r2SCAN molecular dynamics gives one impact of a neutral 25 eV Ar atom on dimerized Ge(100) (2×1) with a single Cl chemisorbed on every dimer atom (incident along the normal, aimed at a point 0.1 Å from the highest Ge atom, on a line that passes 0.70 Å from Cl 2.0 Å above the top and 0.10 Å from Ge at the top, slab at 0 K, depths below the host's highest atom, negative above it) (remark: one trajectory, not a mean) a kinetic energy of the substrate at t = 293.6 fs of 7.17 eV and a kinetic energy of the substrate at t = 461.6 fs of 6.89 eV.